When solid Pr(C5HMe4)3 (C5HMe4 has SMILES Cc1c(C)c(C)[cH-]c1C) (molecular crystal in the R-3 structure, primitive cell of 2 formula units) is calculated with rev-vdW-DF2, the mean Pr-C bond length is 2.816 Å, the shortest intermolecular C-H contact is 2.68 Å, the shortest intermolecular H-H contact is 2.21 Å and the shortest intermolecular C-C contact is 3.58 Å.